First-principles data

| Formula | Space group | Case | Method | Step relaxation energy per period (unrelaxed minus relaxed) [meV] | Broken-bond count per step-edge repeat length (terrace contribution subtracted, neighbour cut-off 2.92 Å) | Periodicity L along the step direction [Å] | Height difference between adjacent terraces [Å] |
|---|---|---|---|---|---|---|---|
| Co (cobalt metal) | P63/mmc, No. 194 | step edge parallel to [0001] between (10-10) terraces, (2-1-10) vicinal slab, no reconstruction, step height 1 layer, terrace width 3.7 Å, short first interlayer spacing on the terrace, second-lowest-energy step-edge termination (PBEsol), minimum coordination number 5 at Co | DFT (PBEsol) | 138 | 5 | 3.96 | 2.13 |